DFT results

Formula; System; Theory; Remark; Result
isolated Sn atom on substrate-free 1T-SnS2 single layer with a cross-layer S vacancy pair on nearest-neighbour top and bottom sites; at the first-order saddle point of the penetration path; r2SCAN+rVV10; -; "distance from the sheet's mid-plane 3.14 Å; Bader charge of Sn 1.01 e; Hirshfeld moment of Sn 0.00 μB; net spin moment 0 μB; shortest Sn-S distance 2.48 Å; deformation energy of the sheet 3.71 eV"
one Br atom on free-standing monolayer h-BN with a four-atom hole (one N and its three neighbours) whose 6 rim atoms are replaced by O; at the maximum of the minimum-energy path through the sheet; r2SCAN+rVV10; -; "distance from the sheet's mid-plane 0.14 Å; Bader charge of Br -0.06 e; magnetic moment in the PAW sphere of Br 0.63 μB; shortest distance from the guest Br to the sheet's O 2.61 Å; shortest distance from the guest Br to the sheet's B 2.99 Å; largest displacement of an atom of the sheet 0.85 Å"
single palladium adatom on suspended monolayer MoTe2 (1H polytype) without defects; in its adsorbed configuration; r2SCAN+rVV10; this method missed its lab check; distance from the sheet's mid-plane 3.00 Å
one In atom on free-standing monolayer 1H-MoS2 with three empty S columns about one ring; where it lands; r2SCAN+rVV10; this method missed its lab check; distance from the sheet's mid-plane 2.70 Å
lone platinum adatom on suspended monolayer 1H-TaS2 with a tantalum monovacancy; at the first-order saddle point of the penetration path; rev-vdW-DF2; -; "distance from the sheet's mid-plane 0.00 Å; Bader charge of Pt 0.06 e; Hirshfeld moment of Pt 0.00 μB; net spin moment 0 μB; shortest Pt-S distance 2.39 Å; shortest Pt-Ta distance 2.89 Å"
isolated Ti atom on substrate-free 1T-HfS2 single layer with a cross-layer S vacancy pair on nearest-neighbour top and bottom sites; at the first-order saddle point of the penetration path; r2SCAN+rVV10; the highest hop lies on one face, not in the crossing; "distance from the sheet's mid-plane 2.75 Å; Bader charge of Ti 1.07 e; shortest Ti-S distance 2.31 Å; shortest Ti-Hf distance 2.85 Å; deformation energy of the sheet 0.33 eV"
Pb (single atom) / free-standing pristine 1L 1T-TiS2; at the first-order saddle point of the penetration path; r2SCAN+rVV10; -; "distance from the sheet's mid-plane 1.17 Å; Bader charge of Pb 0.75 e; Hirshfeld moment of Pb 0.02 μB; net spin moment 0 μB; shortest Pb-S distance 2.57 Å; shortest Pb-Ti distance 2.68 Å"
single Ru atom on freestanding 1H-MoSe2 monolayer with two adjacent Se column vacancies (four Se atoms missing); in its adsorbed configuration; r2SCAN+rVV10; this method missed its lab check; distance from the sheet's mid-plane 1.25 Å
atomic neon (one atom) on free-standing pristine ML 1H-WSe2; in its well within the opening; r2SCAN+rVV10; -; "distance from the sheet's mid-plane 0.00 Å; Bader charge of Ne -0.13 e; shortest distance from the guest Ne to the sheet's W 2.20 Å; widening of the opening (mean in-plane move of the nearest atoms away from the guest) 0.29 Å; largest displacement of an atom of the sheet 0.29 Å; net spin moment 0.00 μB"
Sb on free-standing 1L h-BN with a V_B whose 3 under-coordinated rim atoms are replaced by O; in its adsorbed configuration; r2SCAN+rVV10; this method missed its lab check; distance from the sheet's mid-plane 3.26 Å
one Au atom on free-standing pristine monolayer 1H-MoS2, at 6% biaxial tension; at the first-order saddle point of the penetration path; r2SCAN+rVV10; -; "distance from the sheet's mid-plane 0.00 Å; Bader charge of Au -0.01 e; Hirshfeld moment of Au 0.02 μB; net spin moment 1 μB; shortest Au-S distance 2.46 Å; shortest Au-Mo distance 2.64 Å"
Na on free-standing 1L h-BN with a V_B whose 3 under-coordinated rim atoms are replaced by O; in its adsorbed configuration; r2SCAN+rVV10; this method missed its lab check; distance from the sheet's mid-plane 1.96 Å
isolated Pd atom on substrate-free 1T-ZrS2 single layer with a cross-layer S vacancy pair on nearest-neighbour top and bottom sites; at the first-order saddle point of the penetration path; r2SCAN+rVV10; -; "distance from the sheet's mid-plane 0.23 Å; Bader charge of Pd -0.73 e; shortest Pd-Zr distance 2.52 Å; deformation energy of the sheet 0.37 eV"
single Mn atom on unsupported graphene with a 5-7-7-5 Stone-Wales defect; at the first-order saddle point of the penetration path; r2SCAN+rVV10; -; "distance from the sheet's mid-plane 1.00 Å; Bader charge of Mn 1.14 e; Hirshfeld moment of Mn 2.67 μB; net spin moment 3 μB; shortest Mn-C distance 1.89 Å; deformation energy of the sheet 7.19 eV"
one Cd atom on free-standing graphene with a 21.8° tilt boundary of pentagons and heptagons; where it lands; r2SCAN+rVV10; this method missed its lab check; distance from the sheet's mid-plane 3.36 Å
single Na atom on freestanding 1H-WS2 monolayer with two adjacent S column vacancies (four S atoms missing); in its adsorbed configuration; r2SCAN+rVV10; this method missed its lab check; distance from the sheet's mid-plane 2.86 Å
single Sb atom on freestanding graphene with a V3 defect; in its adsorbed configuration; r2SCAN+rVV10; this method missed its lab check; distance from the sheet's mid-plane 1.19 Å
one Rh atom on free-standing 1L 1H-MoS2 with a 21.8°-misoriented 5-7 tilt boundary with S-S bonds; at the preferred binding site; r2SCAN+rVV10; -; "distance from the sheet's mid-plane 0.00 Å; Bader charge of Rh 0.10 e; shortest Rh-S distance 2.27 Å; shortest Rh-Mo distance 2.69 Å"
one Mg atom on free-standing graphene with a divacancy whose 4 rim atoms are replaced by O; at the transition state for passing through; r2SCAN+rVV10; the top is a crossing of two electronic states; "distance from the sheet's mid-plane 0.59 Å; Bader charge of Mg 1.78 e; Hirshfeld moment of Mg 0.00 μB; net spin moment 0 μB; shortest Mg-O distance 1.96 Å; deformation energy of the sheet 0.64 eV"
single Cu atom on unsupported pristine single-layer graphene at 2% equibiaxial tensile strain; in its adsorbed configuration; r2SCAN+rVV10; this method missed its lab check; distance from the sheet's mid-plane 2.05 Å
single Y atom on free-standing graphene with a six-atom vacancy (one ring removed) whose 6 edge atoms are each terminated by one H; at the first-order saddle point of the penetration path; r2SCAN+rVV10; -; "distance from the sheet's mid-plane 0.02 Å; Bader charge of Y 1.57 e; Hirshfeld moment of Y 0.56 μB; net spin moment 1 μB; shortest Y-H distance 2.18 Å; shortest Y-C distance 2.38 Å"
one Ti atom on free-standing monolayer 1T-TiS2 with two S vacancies, one in each face and as close as they can be; where it lands; r2SCAN+rVV10; this method missed its lab check; distance from the sheet's mid-plane 2.07 Å
one Ag atom on free-standing pristine graphene; at the transition state for passing through; r2SCAN+rVV10; -; "distance from the sheet's mid-plane 0.71 Å; Bader charge of Ag 0.59 e; Hirshfeld moment of Ag 0.07 μB; net spin moment 1 μB; shortest Ag-C distance 2.02 Å; deformation energy of the sheet 13.89 eV"
one In atom on free-standing graphene with a 21.8° tilt boundary of pentagons and heptagons; where it lands; r2SCAN+rVV10; this method missed its lab check; distance from the sheet's mid-plane 2.44 Å